DFT results

When KAgNa₂Ti₂O₆ (C2, #5) is calculated with SevenNet-0 (machine-learned potential), the average volume per atom is 14.4 A^3/atom.